DFT results

Calculations on a substitutional Pb impurity at the Hf site (Pb_Hf) (3-fold site) in Hf3 N4 Sc2 (P-3m1) (1 in 12) with DFT (PBEsol) yield a substitution energy of 3.14 eV.
Calculations on a substitutional Hf impurity at the Ta site (Hf_Ta) in Al1 Co1 Ir1 Ta1 (P4mm) (1 in 8) with TM (remark: doubtful: it includes the strain energy of another functional's geometry) yield a substitution energy of -0.22 eV.
Calculations on F substituting for O in Y3O (R-3c) (1 in 8) with SevenNet-0 (machine-learned potential) yield a substitution energy of 1.28 eV.
With r²SCAN+rVV10, we obtain for a substitutional Mn impurity at the Sc site (Mn_Sc) (site 2 of 2) in Ga1 N5 Sc2 Y2 (R3m) (1 in 6) (remark: doubtful: it includes the strain energy of another functional's geometry) a substitution energy of 3.98 eV.
With DFT (PBEsol), we obtain for a substitutional Y impurity at the Lu site (Y_Lu) in M'-type LuTaO₄ (1 in 4) a substitution energy of -0.28 eV.
Calculations on Tl substituting for Al in V4MoAl (P4/mmm) (1 in 4) with rMS-RPBEl (remark: doubtful: it includes the strain energy of another functional's geometry) yield a substitution energy of 1.54 eV.
Calculations on In substituting for Hf in tetragonal SrHfO3 (I4/mcm) (1 in 6) with MACE-MPA-0 (machine-learned potential) yield a substitution energy of 7.33 eV.
With vdW-DF3-opt1, we obtain for a substitutional Te impurity at the B site (Te_B) in chalcopyrite CuBS₂ (1 in 8) (remark: doubtful: it includes the strain energy of another functional's geometry) a substitution energy of 3.92 eV.
With r2SCAN meta-GGA, we obtain for a substitutional Ge impurity at the Si site (Ge_Si) (site 2 of 5) in C6 Si5 Sn1 (Cm) (1 in 15) a substitution energy of 1.14 eV.
Calculations on W substituting for Sc (next to 3 Si and 3 Te) in Sc8Si3Te4Se (R-3m) (1 in 16) with HSE06 hybrid DFT yield a substitution energy of 3.87 eV.
Calculations on a substitutional Pt impurity at the Pd site (Pt_Pd) in Ca6 Ge1 Pd2 (P31m) (1 in 6) with MACE-MPA-0 (machine-learned potential) yield a substitution energy of -0.66 eV.
With DFT-LDA, we obtain for Ga substituting for In in Sr2Cu3InGe4 (P-4m2) (1 in 4) (remark: doubtful: it includes the strain energy of another functional's geometry) a substitution energy of -0.28 eV.
With HSE06 hybrid DFT, we obtain for a substitutional H impurity at the O site (H_O) (site 4 of 4) in andalusite (Al₂SiO₅) (1 in 20) a substitution energy of 7.47 eV.
With HSE06 hybrid DFT, we obtain for a substitutional Cl impurity at the S site (Cl_S) in Ag1 Cu1 Ge1 Hg1 S4 (I-4) (1 in 16) (remark: doubtful: it includes the strain energy of another functional's geometry) a substitution energy of 0.73 eV.
Calculations on a substitutional Si impurity at the Ge site (Si_Ge) (next to 6 Os and 3 Sc) in Ge1 Os1 Sc1 (P-62m) (1 in 9) with DFT-LDA (remark: doubtful: it includes the strain energy of another functional's geometry) yield a substitution energy of -1.29 eV.
With DFT (PBEsol), we obtain for a substitutional Zn impurity at the Ga site (Zn_Ga) in Ba1 Ga4 Pd3 (P4/mmm) (1 in 16) a substitution energy of 0.39 eV.